First-principles data

Calculations on AlNbO4 (space group Cmmm) (biaxial ε∥ = -1%, (100) plane) with MACE-MPA-0+D3(BJ) (machine-learned potential) yield a cell volume per atom of 10.3 Å³ per atom.